Ca2NiWO6 (calcium nickel tungsten oxide) (C2/m)
functional: r2SCAN+U
net magnetic moment μ: 0.00 μ_B/atom

Sc-Co-Sn compound Sc2Co2Sn (Cmmm)
functional: r²SCAN
net magnetic moment μ: 0.36 μ_B/atom

Y3Mn2N6 (yttrium manganese nitride) (I4/mmm)
functional: r²SCAN
net magnetic moment μ: 0.00 μ_B/atom

FrSeF6 (R-3m)
functional: r²SCAN
net magnetic moment μ: 0.00 μ_B/atom

K3Pa2UN6 (C2/m)
functional: r²SCAN
net magnetic moment μ: 0.00 μ_B/atom

C30H22Co2N4O10 (P-1)
functional: r2SCAN+rVV10
net magnetic moment μ: 0.00 μ_B/atom

V3CS3 (P21/m)
functional: r²SCAN
net magnetic moment μ: 0.00 μ_B/atom

Rb4CoO4 (rubidium cobalt oxide) (P-1)
functional: r2SCAN+U
net magnetic moment μ: 0.00 μ_B/atom